Computed values

HISS predicts that a NH-decorated O vacancy near the interface of monoclinic HfO$_{2}$(001) on an amorphous SiO$_{2}$ layer (0.2 Å from interface 1 in m-HfO$_{2}$) (remark: one site in one model; a metastable level in HSE06; involves a charge at which the stack's own anions bond to each other; the same calculation in HSE06 missed its lab check) has a (+2/+1) charge transition level above the VBM of monoclinic HfO$_{2}$ of 1.76 eV.